Simulation summary

## MgCdSTe (P3m1)
HSEsol results
lowest ω_opt(Γ) (< 0 if imaginary): 40.07 cm⁻¹

## HfTaSi₂C₄ (P3m1, #156)
GGA-PBEsol results
lowest ω_opt(Γ) (< 0 if imaginary): 51.02 cm⁻¹

## ThSiSe (I4/mmm, #139), shear strain of +1.5% between the [110] and [001] directions
HSE results
lowest ω_opt(Γ) (< 0 if imaginary): -242.7 cm⁻¹

## wurtzite magnesium telluride (P6₃mc, #186)
GGA-PBEsol results
lowest ω_opt(Γ) (< 0 if imaginary): 36.35 cm⁻¹
mean phonon thermal conductivity κph at a temperature of 300 K: 8.398 W m⁻¹ K⁻¹
κL (⊥ c, 300 K): 7.938 W m⁻¹ K⁻¹
κL,c(300 K): 9.318 W m⁻¹ K⁻¹
direction-averaged lattice contribution to the thermal conductivity at room temperature with every element isotopically pure: 8.634 W m⁻¹ K⁻¹

## PbB2HfSe6 (R-3)
MACE-MPA-0 (machine-learned potential) results
lowest ω_opt(Γ) (< 0 if imaginary): 19.40 cm⁻¹

## V3Ta2TiC6 (P4mm)
SevenNet-0 (machine-learned potential) results
lowest ω_opt(Γ) (< 0 if imaginary): 52.72 cm⁻¹

## MgTi2O4 (Fd-3m)
r²SCAN results
lowest ω_opt(Γ) (< 0 if imaginary): 183.7 cm⁻¹

## HfTi2Fe (Immm)
MACE-MPA-0 (machine-learned potential) results
lowest ω_opt(Γ) (< 0 if imaginary): 101.6 cm⁻¹

## Ga₂AlB₂As₅ (Cm, #8)
GGA-PBEsol results
lowest ω_opt(Γ) (< 0 if imaginary): 60.69 cm⁻¹

## Hf₃NbC₂N₂ (P4/mmm, #123)
GGA-PBEsol results
lowest ω_opt(Γ) (< 0 if imaginary): 108.6 cm⁻¹
phonon-limited in-plane resistivity ρab at room temperature: 21.94 μΩ cm
phonon resistivity ρph parallel to c at room temperature: 30.38 μΩ cm
λe-ph: 0.738
electronic mean free path ℓ at room temperature: 4.521 nm

## Ga₄AlP₂As₃ (R3m, #160), (0001) biaxial strain, ε = -1.5%
HSE results
lowest ω_opt(Γ) (< 0 if imaginary): 48.33 cm⁻¹

## BaAuO₂ (barium gold oxide) (P6₃/mmc, #194), shear strain of +2.25% between the [0001] and [112̄0] directions
HSE results
remark: doubtful: the run may have ended in a false, metastable or unconverged electronic or spin state
lowest ω_opt(Γ) (< 0 if imaginary): -552.4 cm⁻¹